Simulation summary

| Formula | System | Functional | Remark | Result |
|---|---|---|---|---|
| elementary step H2* → 2H* on Mo(110) with a F precoverage of 10.7 × 10¹⁴ atoms/cm² | 1.12 nm² cell | harmonic transition-state theory on r²SCAN+rVV10//rev-vdW-DF2 | the same calculation in rev-vdW-DF2 missed its lab check on clean surfaces' barriers; an adsorbed state may be short-lived; the layer has a lower arrangement that the search missed | log10 of the forward rate constant in s⁻¹ (200 °C) 11.9; log10 of the forward rate constant in s⁻¹ (300 °C) 12.1; log10 of the forward rate constant in s⁻¹ (400 °C) 12.2 |
| CH2CCHC* → CHCCHC* + H* on Ru(10-11) | - | harmonic transition-state theory on optB88-vdW//rev-vdW-DF2 | the same calculation in rev-vdW-DF2 missed its lab check on barriers | log10 of the forward rate constant in s⁻¹ (200 °C) 9.9; log10 of the forward rate constant in s⁻¹ (300 °C) 10.5; log10 of the forward rate constant in s⁻¹ (400 °C) 10.9; log10 of the backward rate constant in s⁻¹ (300 °C, per site at unit coverages) 7.1 |